Hf₄MoGe₃ (I4/mcm, No. 140), (101) face, 9.3 Å film; r2SCAN; work function Φ 3.8 eV
YZr₅N₆ (C2/m, No. 12), (010) face, 9.7 Å film; r²SCAN+SOC; work function Φ 2.6 eV
Zr6B2CS3 (C2/m), (100) surface, 22.5 Å film; HSE06; work function Φ 3.5 eV
LaZrAs (P4/nmm), (001) surface, 8.2 Å film; mBEEF; work function Φ 2.4 eV
Mg4GaSn5 (P4/mmm), (110) surface, 9.4 Å film; WC; work function Φ 3.8 eV
YRhPdIn (F4̄3m, No. 216), (110) face, 7.0 Å film; r2SCAN; work function Φ 3.7 eV
SrZn2Ge2 (P4/nmm), (100) surface, 8.7 Å film; LDA; work function Φ 4.0 eV
Sc₂O (I4₁/amd, No. 141), (001) face, 12.0 Å film; vdW-DF-cx; work function Φ 2.2 eV
TiRuRhZn, slab model of the (110) surface, about 8 Å thick; optB86b-vdW; work function Φ 4.7 eV
Pt₃Pd₂, slab model of the (110) surface, about 8 Å thick ({100} on the underlying cubic axes), with Au for the outermost Pd; LDA; work function Φ 5.9 eV
CaCuZnAl (R3m, No. 160), (112̄0) face, 4.2 Å film; PBEsol; work function Φ 3.8 eV
SrPdSi (P2₁3, No. 198), (001) face, 9.7 Å film; HSE06; work function Φ 3.2 eV
NiAu3 (P4/mmm), (110) surface, 10.2 Å film; LDA; work function Φ 5.5 eV
LaNiSiN (P4/nmm, No. 129), (100) face, 3.8 Å film; PBEsol; work function Φ 3.1 eV
AgCuO₂ (P2₁/c, No. 14), (001) face, 9.6 Å film; HISS+SOC; work function Φ 5.9 eV
PtAu₃ (R3̄m, No. 166), (112̄0) face, 4.3 Å film; r²SCAN+SOC; work function Φ 5.1 eV
ScIrGa (P6̄2m, No. 189), (101̄0) face, 18.2 Å film; HSE06; work function Φ 3.4 eV
SrScAs (I4/mmm, No. 139), (100) face, 6.6 Å film; HSE06; work function Φ 3.0 eV
Ti₂Nb₃Ru₅ (C2/m, No. 12), (100) face, 12.9 Å film; r2SCAN; work function Φ 4.1 eV
Y₃RhAl₃Sn₂ (P6̄2m, No. 189), (101̄0) face, 18.6 Å film; r2SCAN; work function Φ 3.4 eV
WGe₂ (tungsten digermanide) (I4/mmm, No. 139), (101) face, 15.3 Å film; LDA; work function Φ 5.0 eV
Zr₂Ta₃Ir (P6₃/mmc, No. 194), (101̄0) face, 14.3 Å film; PBEsol; work function Φ 4.0 eV
HfPo (P6₃/mmc, No. 194), (112̄0) face, 3.7 Å film; PBEsol; work function Φ 3.7 eV
NiSnSb2 (P3m1), (11-20) surface, 4.1 Å film; HSE06 (remark: doubtful); work function Φ 4.7 eV
HfZr₂Cu (P4/mmm, No. 123), (110) face, 4.4 Å film; HSE06; work function Φ 4.0 eV
BaAuZn₂Si (I4mm, No. 107), (100) face, 4.4 Å film; LDA; work function Φ 2.7 eV
LaYBC₂ (I4mm, No. 107), (100) face, 11.2 Å film; HSE06 (remark: doubtful: the cells may differ in a second way, such as a distortion that only some of them made, so their differences needn't come from the stated change); work function Φ 3.7 eV
Zr₃GaN (Cmcm, No. 63), (110) face, 6.4 Å film; r2SCAN; work function Φ 3.4 eV
Au₇Ag₂In₂ (C2/m, No. 12), (110) face, 18.6 Å film; HISS; work function Φ 4.4 eV
NiAuSn₄ (P2₁/c, No. 14), (001) face, 13.2 Å film; HSE06; work function Φ 4.4 eV
Sr₂NiCuP₂ (P6̄m2, No. 187), (112̄0) face, 7.9 Å film; r2SCAN; work function Φ 3.2 eV
CoPd₃ (P4/mmm, No. 123), (110) face, 5.7 Å film; r2SCAN; work function Φ 4.9 eV